[r2SCAN] SnHfO₄ (No. 88): CBM effective mass = 0.41 m₀
[PBE] ordered AlP₀.₄As₀.₆ (No. 160): CBM effective mass = 0.33 m₀
[PBEsol] TaSbO₅ (No. 107): CBM effective mass = 0.92 m₀
[PBEsol] ordered Hf₀.₅Zr₀.₂₅Ti₀.₂₅O₂ (No. 8), +3% [001] uniaxial strain: CBM effective mass = 1.00 m₀
[r2SCAN+rVV10] LaTaO4 (Cmc21), +3.6% shear strain between [100] and [010] (remark: doubtful): CBM effective mass = 1.18 m₀
[PW91] Ti₂ZrBa₃O₉ (No. 65) (remark: doubtful: the result may have an error that comes from the set-up or the analysis): CBM effective mass = 0.63 m₀
[PBEsol] ordered Ga₀.₅Al₀.₅Sb (No. 156), -0.75% [112̄0] uniaxial strain (remark: doubtful: the gap is so narrow that the bands may be inverted): CBM effective mass = 0.04 m₀
[PBE+D3(BJ)] AgAlS2 (P3m1), +2% uniaxial strain along [1-100], other dimensions held: CBM effective mass = 0.19 m₀
[PBE+D4+SOC] ordered ZnTe₀.₅S₀.₂₅Se₀.₂₅ (No. 38), at p = 2 GPa: CBM effective mass = 0.12 m₀
[optB88-vdW] 2H-WS₂: CBM effective mass = 0.58 m₀
[r2SCAN] ordered BaHf₀.₅Zr₀.₅O₃ (No. 225): CBM effective mass = 0.49 m₀
[PBEsol] ordered Cs₀.₅Na₀.₅NbO₃ (No. 123): CBM effective mass = 0.38 m₀